Calculated properties

formula; system; functional; remark; result
bare (110) face of tungsten; "reaction Hf(MeCp)2Me(OMe) → Hf(MeCp)2(OMe)* + Me* (Hf(MeCp)2Me(OMe) = methoxo(methyl)bis(methylcyclopentadienyl)hafnium) at a full inhibitor layer of butanethiol (bound by BuSH → C4H9S* + ½ H2; 6.1 per nm²), 1.48 nm² surface unit cell"; r2SCAN+rVV10; "not checked against measurements; from a constrained structure, not a true saddle"; "apparent activation energy relative to the separated reactants 7.18 eV; ΔE‡ (from the adsorbed state) 7.75 eV; transition-state energy difference between the inhibited and uninhibited surfaces (inhibited − uninhibited, each at its best site) 10.26 eV"
bare Cu(111); "reaction Hf(NMe2)4 → Hf(NMe2)3* + NMe2* (Hf(NMe2)4 = tetrakis(dimethylamido)hafnium) at a full inhibitor layer of butanoic acid (bound by nPrCOOH → C4H7O2* + ½ H2; 6.1 per nm²), 1.48 nm² cell"; rev-vdW-DF2//r2SCAN+rVV10; "not checked against measurements; a lower path may exist; a structure isn't fully relaxed; from a constrained structure, not a true saddle; the inhibitors move aside, over an unknown barrier"; "apparent activation energy relative to the separated reactants 5.89 eV; ΔE‡ (from the adsorbed state) 6.40 eV"
bare TiN(100); "reaction [C8H17S]* + MoO2Cl2 → Cl* + [C8H17S]MoO2Cl* at a full inhibitor layer of 1-octanethiol (bound by OctSH → C8H17S* + ½ H2; 5.6 per nm²), less one molecule per cell,, 1.78 nm² cell"; r2SCAN+rVV10; "not checked against measurements; the reference layer relaxed to a lower form; the top may be a constrained point on the way into the layer; the top of the way in, as none of the reaction's own was located"; apparent activation energy relative to the separated reactants -0.06 eV
amorphous SiO2 with 4.1 OH per nm²; "reaction O-[C3H9Si]* + GaCl3 → O-GaCl2* + [C3H9Si]Cl at a full inhibitor layer of (dimethylamino)trimethylsilane (bound by SiMe3(NMe2) + H* → SiC3H9* + C2H7N; 2.8 per nm²), 1.45 nm² cell"; HSE06-D3(BJ)//r2SCAN+rVV10; "not checked against measurements; one patch of a glass that a learned potential made; the slab has a lower form"; "apparent activation energy relative to the separated reactants 0.93 eV; ΔE‡ (from the adsorbed state) 1.69 eV; final-state energy with products adsorbed, relative to reactants at infinite separation -0.02 eV; reaction energy from the separated reactants to the separated products 0.04 eV"
bare (0001) face of ruthenium; "reaction [C2H5O]* + Ru(EtCp)(dmpd) → dmpd* + [C2H5O]Ru(EtCp) (Ru(EtCp)(dmpd) = (2,4-dimethylpentadienyl)(ethylcyclopentadienyl)ruthenium) at a full inhibitor layer of ethanol (bound by EtOH → C2H5O* + ½ H2; 5.7 per nm²), less one molecule per cell,, 1.57 nm² surface unit cell"; r2SCAN+rVV10; "not checked against measurements; from a constrained structure, not a true saddle"; "apparent activation energy relative to the separated reactants 2.66 eV; ΔE‡ (from the adsorbed state) 3.31 eV"
amorphous HfO2 with 6.7 OH per nm²; "reaction HfCl4 → HfCl3* + Cl* at a full inhibitor layer of methanethiol (bound by MeSH + OH* → CH3S* + H2O; 3.3 per nm²), less one molecule per cell,, 1.19 nm² cell"; rev-vdW-DF2//r2SCAN+rVV10; "not checked against measurements; one patch of a glass that a learned potential made"; "apparent activation energy relative to the separated reactants -0.64 eV; transition-state energy difference between the inhibited and uninhibited surfaces (inhibited − uninhibited, each at its best site) 1.12 eV; final-state energy with products adsorbed, relative to reactants at infinite separation -1.11 eV"
(2×1)-reconstructed Si(100) with each dimer capped by one NH2 and one H (NH2 groups all on the same side of the row); "reaction Si-H* + Ru(tmm)(CO)3 → Si-Ru(CO)3(tmm·H)* (Ru(tmm)(CO)3 = tricarbonyl(trimethylenemethane)ruthenium) at a full inhibitor layer of butanethiol (bound by BuSH + NH2* → C4H9S* + NH3; 3.4 per nm²), 1.18 nm² surface unit cell"; rev-vdW-DF2//r2SCAN+rVV10; "not checked against measurements; an unconfirmed saddle"; "apparent activation energy relative to the separated reactants 1.33 eV; ΔE‡ (from the adsorbed state) 1.74 eV; transition-state energy difference between the inhibited and uninhibited surfaces (inhibited − uninhibited, each at its best site) 0.10 eV"
OH-terminated amorphous Al2O3 (7.2 OH nm⁻²); "reaction [C8H11O2Si]* + Mo(CO)6 → [C8H11O2Si]Mo(CO)5* + CO at a full inhibitor layer of trimethoxy(phenyl)silane (bound by SiPh(OMe)3 + H* → SiC8H11O2* + CH4O; 1.8 per nm²), 1.11 nm² surface unit cell"; optB88-vdW//r2SCAN+rVV10; "not checked against measurements; one patch of a glass that a learned potential made; the slab has a lower form"; "apparent activation energy relative to the separated reactants 0.54 eV; ΔE‡ (from the adsorbed state) 1.31 eV; final-state energy with products adsorbed, relative to reactants at infinite separation 0.07 eV; reaction energy from the separated reactants to the separated products 0.22 eV"